crystal, symmetry, system, method, remark, result, observed
monoclinic BaSr₂La₃N₃O₃, Cm, -, MACE-MPA-0+D3(BJ) (machine-learned potential), -, transverse speed of sound in a polycrystal 2.897 km/s; elastic Debye temperature 363.5 K, -
orthorhombic SnHg₃STe₃, Pmm2, -, r²SCAN, -, computed band gap 0.00 eV, -
orthorhombic Au₂POF₅, Imm2, using the Ag₂POF₅ cell parameters, r²SCANh, -, computed band gap 2.15 eV, -
monoclinic TaSn₃S₅Te₂Se, Pm, -, DFT-LDA, doubtful: it includes the strain energy of another functional's geometry, energy of mixing from TaSn3S5Se3 and TaSn3S5Te3 in the Pm structure 5.601 meV/atom, -
cubic TaC, -, (110) plane strained biaxially by +1.6%, HSE, doubtful, energy relative to the unstrained cell 12.29 meV/atom, -
rhombohedral KRhS₂, R3̄m, -, MACE-MPA-0 (machine-learned potential), -, volume 24.8 Å³/atom, -
orthorhombic Sr₂CuO₃, Immm, +2% uniaxial deformation along [001], r²SCAN+rVV10, -, "density of states within about 0.2 eV of the Fermi level 0.119 states/eV per atom; energy relative to the unstrained cell 3.239 meV/atom; uniaxial stress, positive in tension 3.500 GPa", -
hexagonal Cd₂CoSn, P6₃/mmc, -, r²SCAN, -, density of states within about 0.2 eV of the Fermi level 0.343 states/eV per atom; shear modulus (Hill average) 39.49 GPa; Young's modulus (Hill average) 104.0 GPa; elastic constant C11 164.5 GPa; elastic constant C12 100.1 GPa; elastic constant C13 49.79 GPa, -
cubic YGa₃, Pm3̄m, using the YAl₃ cell parameters, HSEsol, -, computed band gap 0.00 eV, -
B33 NiTi, -, "(001) plane strained biaxially by -1.5%, remaining dimensions unchanged", r²SCAN+rVV10, -, "density of states within about 0.2 eV of the Fermi level 0.467 states/eV per atom; mean Fermi velocity 2.689 10⁵ m/s; energy relative to the unstrained cell 6.819 meV/atom; mean in-plane stress, positive in tension -5.755 GPa", -
Ti3Ga, Pmmn, -, SCAN+rVV10, -, density of states within about 0.2 eV of the Fermi level 0.782 states/eV per atom, -
monoclinic Ga₅P₃As₂, Cm, at 1 GPa, HSE, -, computed smallest direct gap 2.335 eV, "GaP0.6As0.4 (alloy, F-43m): smallest direct gap 2.16 eV (polycrystal, 1e+17 carriers per cm³, 300 K, electroreflectance)"